| Crystal | Symmetry | System | Theory | Remark | Result |
|---|---|---|---|---|---|
| TaWMo$_2$Se$_8$ (tantalum tungsten molybdenum selenide) | No. 25 | +1.5% isotropic strain within the (010) plane | PBE+D3(BJ) | - | density of states within about 0.4 eV of the Fermi energy 0.251 states/eV per atom; strain energy 5.813 meV atom⁻¹; mean in-plane stress σ$_∥$ (positive = tensile) 3.120 GPa |
| NbWSe$_4$ (niobium tungsten selenide) | No. 164 | - | r²SCAN+D3(BJ) | - | density of states within about 0.4 eV of the Fermi energy 0.362 states/eV per atom |
| Nb3WNi4Si4 | Pm | -2.4% biaxial strain in the (001) plane | DFT-PBEsol | - | density of states within about 0.4 eV of the Fermi energy 0.580 states/eV per atom; strain energy 19.16 meV atom⁻¹; mean in-plane stress σ$_∥$ (positive = tensile) -9.757 GPa |
| Mg-Cu compound Mg$_2$Cu | No. 70 | +1% strain applied along the [010] axis | DFT-PBEsol | - | density of states within about 0.4 eV of the Fermi energy 0.340 states/eV per atom; strain energy 0.426 meV atom⁻¹; stress along the uniaxial loading direction (positive for tension) 0.851 GPa |
| HfZr$_2$Nb$_2$O$_{10}$ (hafnium zirconium niobium oxide) | No. 166 | - | DFT-PBE | doubtful | density of states within about 0.4 eV of the Fermi energy 0.519 states/eV per atom |
| IrIn2 | Fddd | -0.8% biaxial strain in the (010) plane | DFT-PBE | - | density of states within about 0.4 eV of the Fermi energy 0.536 states/eV per atom; strain energy 1.634 meV atom⁻¹; mean in-plane stress σ$_∥$ (positive = tensile) -1.504 GPa |
| Hf$_3$Al$_3$C$_5$ (hafnium aluminum carbide) | No. 194 | -1% isotropic strain within the (0001) plane | optB88-vdW | - | density of states within about 0.4 eV of the Fermi energy 0.082 states/eV per atom |
| Ti3Al3C5 | P63/mmc | +2% biaxial strain in the (0001) plane, other dimensions held | DFT-r2SCAN | - | density of states within about 0.4 eV of the Fermi energy 0.132 states/eV per atom; strain energy 14.83 meV atom⁻¹; mean in-plane stress σ$_∥$ (positive = tensile) 10.81 GPa |
| Fe$_3$P$_2$O$_{10}$ | No. 12 | - | DFT-PBE | - | density of states within about 0.4 eV of the Fermi energy 0.324 states/eV per atom; spin polarization around the Fermi energy -30.16 %; maximum local spin moment 3.861 μB |
| GeSi$_6$C$_7$ | No. 160 | at 3 gigapascals | GFN1-xTB (tight binding) | - | density of states within about 0.4 eV of the Fermi energy 0.227 states/eV per atom |
| Sn3Ge3As8 | R-3m | at 1 GPa | DFT-PBE | - | density of states within about 0.4 eV of the Fermi energy 0.574 states/eV per atom |
| monoclinic AuAlSb4O12 | P2/m | - | DFT-r2SCAN | doubtful | density of states within about 0.4 eV of the Fermi energy 0.089 states/eV per atom |
| HfZrNb2O8 | Pmm2 | - | DFT-r2SCAN | doubtful | density of states within about 0.4 eV of the Fermi energy 0.612 states/eV per atom |
| Co-Pd compound Co$_3$Pd | No. 44 | ferromagnetically ordered | DFT-PBEsol | - | density of states within about 0.4 eV of the Fermi energy 0.968 states/eV per atom; spin polarization around the Fermi energy -67.20 %; maximum local spin moment 1.737 μB |
| NiCu$_3$Sb$_3$As$_5$ | No. 6 | - | AM05 | - | density of states within about 0.4 eV of the Fermi energy 0.449 states/eV per atom |
| TaNbAl6 | C2/m | +1.6% uniaxial strain along [001] | DFT-PBEsol | - | density of states within about 0.4 eV of the Fermi energy 0.172 states/eV per atom; strain energy 3.087 meV atom⁻¹; stress along the uniaxial loading direction (positive for tension) 3.994 GPa |